Simulation summary

crystal & system & method & remark & result \\
\hline
rutile TiO2 with 1 Sc for Ti and 1 P for Ti in 16 formula units & lowest arrangement found, stress-free, space group Fmm2, the ideal rutile cell's axes a ≤ b & PBEsol on r2SCAN+rVV10 geometries & not checked against measurements & average a-axis dynamical effective charge of titanium 6.10 e; bb component of the Born effective charge tensor averaged over Ti sites 6.10 e; ⟨Z*$_{cc}$⟩ of Ti 7.46 e; average a-axis dynamical effective charge of phosphorus 5.67 e; bb component of the Born effective charge tensor averaged over P sites 5.67 e; ⟨Z*$_{cc}$⟩ of P 6.15 e \\
perovskite-type BaTiO$_3$ in which strontium replaces 1 of the barium atoms and zirconium replaces 1 of the titanium atoms in 8 formula units & one quasi-random cell, stress-free, space group R3m, pseudocubic axes a ≤ b ≤ c & PBEsol on r2SCAN+rVV10 geometries & not checked against measurements & average a-axis dynamical effective charge of titanium 6.06 e; bb component of the Born effective charge tensor averaged over Ti sites 6.06 e; ⟨Z*$_{cc}$⟩ of Ti 6.06 e; average a-axis dynamical effective charge of zirconium 6.70 e; bb component of the Born effective charge tensor averaged over Zr sites 6.70 e; ⟨Z*$_{cc}$⟩ of Zr 6.70 e \\
Ruddlesden-Popper Sr$_5$Ti$_4$O$_{13}$ with Sr-site Ca substitution (x = 4/2 per formula unit) & lowest arrangement found, stress-free, space group C2221, the ideal Ruddlesden-Popper cell's axes a ≤ b & PBEsol on r2SCAN+rVV10 geometries & not checked against measurements & average a-axis dynamical effective charge of titanium 7.09 e; bb component of the Born effective charge tensor averaged over Ti sites 7.09 e; ⟨Z*$_{cc}$⟩ of Ti 6.43 e; average a-axis dynamical effective charge of oxygen -3.13 e; bb component of the Born effective charge tensor averaged over O sites -3.13 e; ⟨Z*$_{cc}$⟩ of O -2.98 e \\
perovskite BaTiO3 with 2 K for Ba and 2 Ta for Ti in 8 formula units & one quasi-random cell, stress-free, space group Cm, pseudocubic axes a ≤ b ≤ c & PBEsol on r2SCAN+rVV10 geometries & not checked against measurements & average a-axis dynamical effective charge of titanium 6.35 e; bb component of the Born effective charge tensor averaged over Ti sites 6.35 e; ⟨Z*$_{cc}$⟩ of Ti 5.83 e; average a-axis dynamical effective charge of tantalum 8.08 e; bb component of the Born effective charge tensor averaged over Ta sites 8.08 e; ⟨Z*$_{cc}$⟩ of Ta 7.79 e \\
K/Ta co-doped perovskite BaTiO$_3$ (4 K_Ba + 4 Ta_Ti per 8 f.u.) & one quasi-random cell, stress-free, space group Cc, pseudocubic axes a ≤ b ≤ c & PBEsol on r2SCAN+rVV10 geometries & not checked against measurements & average a-axis dynamical effective charge of titanium 6.50 e; bb component of the Born effective charge tensor averaged over Ti sites 6.21 e; ⟨Z*$_{cc}$⟩ of Ti 6.21 e; average a-axis dynamical effective charge of tantalum 8.25 e; bb component of the Born effective charge tensor averaged over Ta sites 8.04 e; ⟨Z*$_{cc}$⟩ of Ta 8.04 e \\